[r²SCAN+SOC] Pt6IrFe (I4/mmm, #139), ε_biax = +2% in the (001) plane: DOS within ~0.2 eV of EF = 0.840 states/eV per atom, largest local magnetic moment (spin contribution) = 3.446 Bohr magnetons, max. abs. orbital moment on a single atom = 0.058 Bohr magnetons
[PBEsol+SOC] Pt2Ni2Rh (C2/m, #12): DOS within ~0.2 eV of EF = 1.656 states/eV per atom, largest local magnetic moment (spin contribution) = 0.576 Bohr magnetons, max. abs. orbital moment on a single atom = 0.037 Bohr magnetons